First-principles data

Task: estimate the DFT-HSE06 result for RuCuAl4 (C2/m).
Answer: theoretical bandgap energy 0.0 eV